Computed values

With r2SCAN shifted to the HSE06 gap, we obtain for Li<sub>4</sub>DyHo<sub>3</sub>S<sub>8</sub> (R-3m, rhombohedral) a n<sub>o</sub>(589 nm) of 2.48 and a refractive index at 589 nm for light polarized along c of 2.36.
With r2SCAN+rVV10 shifted to the HSE06 gap, we obtain for RbAgSe<sub>3</sub> (C2/c, monoclinic) a n(589 nm) at 31° from c of 2.42, a b-axis refractive index at 589 nm of 2.98 and a RI at 589 nm (vibration direction 46° from a) of 4.30.
With r2SCAN shifted to the HSE06 gap, we obtain for Mo2ScNaO8 (P-3m1, trigonal) a n<sub>o</sub>(589 nm) of 1.95 and a refractive index at 589 nm for light polarized along c of 1.99.
With r2SCAN+rVV10 shifted to the HSE06 gap, we obtain for C<sub>7</sub>H<sub>10</sub>OS<sub>4</sub>Si (P-1, triclinic) a RI at 589 nm (vibration direction 47° from a) of 1.73, a n(589 nm) at 10° from c of 1.98 and a RI at 589 nm (vibration direction 44° from a) of 2.02.